RPBE ΔSCF on r2SCAN+rVV10 geometries predicts that a Zr atom (bonded to 4 N, and to 2 Al of the surface) of intact adsorbed Zr(NMe2)4 on Al(111) (clean surface) (surface coverage 0.91 nm⁻²) (remark: its lab check passed, but had no case like this; its calibration, in a metal, may not carry over; less sure for a transition metal in a compound) has a core-level Zr 3d5/2 binding energy (from the Fermi level, calibrated to one measured line) of 180.30 eV.
PBEsol ΔSCF on r2SCAN+rVV10 geometries predicts that a Zr atom (in C9H17N2Zr; bonded to 2 N and 5 C, and to F of the surface) of reacted ZrCp(NMe2)3 (split into C9H17FN2Zr (with F from the slab, with no bond to the surface) and C2H6N (on Si)) on (101) face of alpha-cristobalite (SiO2) bearing 4.9 fluorine atoms per square nanometer (surface coverage 0.61 nm⁻²) (remark: its lab check passed, but had no case like this; its calibration, in a metal, may not carry over; other products may be lower; less sure for a transition metal in a compound) has a core-level Zr 3d5/2 binding energy (from the vacuum level of the adsorbate-free surface, calibrated to one measured line) of 186.14 eV.